chromium tetraboride in Immm, no. 71, relaxed using the r2SCAN functional, a the shortest axis and c the longest
functional: LAK
remark: the lattice has imaginary phonons at 295 K in one or more functionals
ballistic-limit conductance per cross-sectional area, current crossing the (111) plane: 0.181 ×10¹⁵ S/m²

Ca3Al2Ge2 in Immm, no. 71, relaxed using the r2SCAN functional, a the shortest axis and c the longest
functional: r2SCAN + SOC
ballistic-limit conductance per cross-sectional area, current crossing the (001) plane: 0.0611 ×10¹⁵ S/m²
ballistic-limit conductance per cross-sectional area, current crossing the (100) plane: 0.261 ×10¹⁵ S/m²
ballistic-limit conductance per cross-sectional area, current crossing the (010) plane: 0.215 ×10¹⁵ S/m²
ballistic-limit conductance per cross-sectional area, current crossing the (110) plane: 0.253 ×10¹⁵ S/m²
ballistic-limit conductance per cross-sectional area, current crossing the (101) plane: 0.255 ×10¹⁵ S/m²
ballistic-limit conductance per cross-sectional area, current crossing the (011) plane: 0.211 ×10¹⁵ S/m²

rhenium monosilicide in P213, no. 198, r2SCAN-relaxed structure
functional: r²SCAN
ballistic-limit conductance per cross-sectional area, current crossing the (001) plane: 0.581 ×10¹⁵ S/m²
ballistic-limit conductance per cross-sectional area, current crossing the (110) plane: 0.556 ×10¹⁵ S/m²
ballistic-limit conductance per cross-sectional area, current crossing the (111) plane: 0.572 ×10¹⁵ S/m²

LiRhAl2 in Fm-3m, no. 225
functional: TASK
remark: not checked against measurements
ballistic-limit conductance per cross-sectional area, current crossing the (001) plane: 0.896 ×10¹⁵ S/m²
ballistic-limit conductance per cross-sectional area, current crossing the (110) plane: 0.886 ×10¹⁵ S/m²
ballistic-limit conductance per cross-sectional area, current crossing the (111) plane: 0.900 ×10¹⁵ S/m²
orientation-averaged ballistic conductance per unit area: 0.895 ×10¹⁵ S/m²

molybdenum phosphide in P-6m2, no. 187
functional: r²SCAN
remark: not checked against measurements
ballistic-limit conductance per cross-sectional area, current crossing the (0001) plane: 0.738 ×10¹⁵ S/m²
ballistic-limit conductance per cross-sectional area, current crossing the (10-10) plane: 0.594 ×10¹⁵ S/m²
ballistic-limit conductance per cross-sectional area, current crossing the (11-20) plane: 0.601 ×10¹⁵ S/m²
ballistic-limit conductance per cross-sectional area, current crossing the (10-11) plane: 0.684 ×10¹⁵ S/m²
orientation-averaged ballistic conductance per unit area: 0.659 ×10¹⁵ S/m²

Zr2InC MAX phase in P63/mmc, r2SCAN structure
functional: LAK
ballistic-limit conductance per cross-sectional area, current crossing the (0001) plane: 0.134 ×10¹⁵ S/m²
ballistic-limit conductance per cross-sectional area, current crossing the (10-10) plane: 0.421 ×10¹⁵ S/m²
ballistic-limit conductance per cross-sectional area, current crossing the (11-20) plane: 0.400 ×10¹⁵ S/m²
ballistic-limit conductance per cross-sectional area, current crossing the (10-11) plane: 0.417 ×10¹⁵ S/m²

Heusler ScNi2In, r2SCAN-relaxed structure
functional: r²SCAN
ballistic-limit conductance per cross-sectional area, current crossing the (001) plane: 0.734 ×10¹⁵ S/m²
ballistic-limit conductance per cross-sectional area, current crossing the (110) plane: 0.819 ×10¹⁵ S/m²
ballistic-limit conductance per cross-sectional area, current crossing the (111) plane: 0.878 ×10¹⁵ S/m²

D022 TaNi3, r2SCAN-relaxed structure
functional: r2SCAN + SOC
ballistic-limit conductance per cross-sectional area, current crossing the (001) plane: 0.514 ×10¹⁵ S/m²
ballistic-limit conductance per cross-sectional area, current crossing the (100) plane: 0.554 ×10¹⁵ S/m²
ballistic-limit conductance per cross-sectional area, current crossing the (110) plane: 0.603 ×10¹⁵ S/m²
ballistic-limit conductance per cross-sectional area, current crossing the (101) plane: 0.546 ×10¹⁵ S/m²
ballistic-limit conductance per cross-sectional area, current crossing the (111) plane: 0.592 ×10¹⁵ S/m²